crystal; space group; system; functional; remark; result
ordered inverse spinel Zn2TiO4; -; +1.5% (001) biaxial strain, out-of-plane dimension fixed; PET-OMat-S (machine-learned potential); -; "energy relative to the unstrained structure 5.253 meV/atom; mean in-plane stress σ∥ (positive = tensile) 4.829 GPa"
CoV; Pm-3m; uniaxial strain ε = +0.5% along [110]; MEAM (force field); -; "energy relative to the unstrained structure 0.200 meV/atom; applied uniaxial stress (σ > 0 for tension) 1.130 GPa"
MnFe3Co3Pt; Pmm2; +2.4% (010) biaxial strain, out-of-plane dimension fixed; MACE-MPA-0 (machine-learned potential); -; "energy relative to the unstrained structure 17.23 meV/atom; mean in-plane stress σ∥ (positive = tensile) 8.798 GPa"
Y2Ru3Cu; R-3m; +3.6% (0001) biaxial strain, out-of-plane dimension fixed; PET-MAD-S 1.6 (machine-learned potential); -; "energy relative to the unstrained structure 42.21 meV/atom; mean in-plane stress σ∥ (positive = tensile) 10.05 GPa"
C16H24Cl2N2O4; P-1; (001) in-plane biaxial strain of -2%; r2SCAN+D3(BJ)-ATM; -; "energy relative to the unstrained structure 0.582 meV/atom; mean in-plane stress σ∥ (positive = tensile) -0.585 GPa"
La2Pd3CuGa4; P-4m2; -2.4% uniaxial strain along [100]; GGA-PBEsol; doubtful; energy relative to the unstrained structure 3.025 meV/atom
Li3SeH; Pm-3m; +1% biaxial strain in the (111) plane; r²SCAN; -; "energy relative to the unstrained structure 0.455 meV/atom; mean in-plane stress σ∥ (positive = tensile) 0.842 GPa"
SiGe7; P-4m2; +3% uniaxial strain along [001], other dimensions held; GGA-PBEsol; -; "energy relative to the unstrained structure 7.390 meV/atom; applied uniaxial stress (σ > 0 for tension) 3.322 GPa"
Ca2MgPt4Ge3; P-4m2; (110) in-plane biaxial strain of -2%; r²SCAN; doubtful; energy relative to the unstrained structure -0.119 meV/atom
Ti3Cu4; I4/mmm; uniaxial strain ε = -1.5% along [110]; PET-OMat-S (machine-learned potential); -; "energy relative to the unstrained structure 2.045 meV/atom; applied uniaxial stress (σ > 0 for tension) -3.045 GPa"
LuZnPO; R-3m; +2.4% uniaxial deformation along [0001], cell otherwise fixed; GGA-PBEsol; -; "energy relative to the unstrained structure 5.194 meV/atom; applied uniaxial stress (σ > 0 for tension) 4.544 GPa"
Sc3GaAl4N8; Cm; (010) in-plane biaxial strain of -1%; GGA-PBEsol; -; "energy relative to the unstrained structure 2.160 meV/atom; mean in-plane stress σ∥ (positive = tensile) -2.717 GPa"
Mn3FeB3C; Pm; (001) in-plane biaxial strain of +0.8%; PET-OMat-S (machine-learned potential); -; "energy relative to the unstrained structure 1.354 meV/atom; mean in-plane stress σ∥ (positive = tensile) 3.231 GPa"
Cu2GeSe3; Cc; [100]–[010] shear strain: +3.6%; GGA-PBEsol; -; "energy relative to the unstrained structure 2.839 meV/atom; tangential stress 1.176 GPa"
Al2InGa5As7Sb; Pm; +1% uniaxial deformation along [001], cell otherwise fixed; MACE-MPA-0 (machine-learned potential); -; "energy relative to the unstrained structure 0.863 meV/atom; applied uniaxial stress (σ > 0 for tension) 1.093 GPa"
BaSr3O8; Pmm2; [001]–[100] shear strain: +3.38%; PET-MAD-S 1.6 (machine-learned potential); doubtful: it relaxed to a cell whose proportions differ from the given one's by over 8%; "energy relative to the unstrained structure 2.628 meV/atom; tangential stress 1.370 GPa"